First-principles data

Task: estimate the HSE06+D3(BJ) result for YInS3 [Cmc21].
Answer: bulk modulus 42 GPa

Task: estimate the PET-OMat-S+D3(BJ) (machine-learned potential) result for half-Heusler AsLiZn [F-43m].
Answer: bulk modulus 57 GPa

Q: What does HSE03 give for NbVO5 [Ama2]?
A: The bulk modulus is 62 GPa.

Task: estimate the PET-OMat-S (machine-learned potential) result for rhombohedral Ba-Cu-Au compound Ba2CuAu [R3m].
Answer: bulk modulus 10 GPa

Q: What does PBEsol give for monoclinic Ba4AlGaTe8 (barium aluminum gallium telluride) [Pm]?
A: The bulk modulus is 28 GPa.

Q: What does LDA give for rhombohedral AlGaNP [R3m]?
A: The bulk modulus is 113 GPa.

Task: estimate the MACE-MPA-0+D3(BJ) (machine-learned potential) result for SnGeTiO6 [P312].
Answer: bulk modulus 194 GPa

Q: What does PBEsol give for rhombohedral MgCdZn3Te5 (magnesium cadmium zinc telluride) [R3m]?
A: The bulk modulus is 44 GPa.